According to r2SCAN, Pt_In in ordered In0.125Al0.875N (space group Cm) (ordered alloy) (remark: the spin is unsure) has a local moment on the Pt atom (charge +2, in its PAW sphere) of 0.42 μB, a local moment on the Pt atom (charge 0, in its PAW sphere) of 1.36 μB, a local moment on the Pt atom (charge -1, in its PAW sphere) of 0.93 μB and a local moment on the Pt atom (charge -2, in its PAW sphere) of 0.47 μB.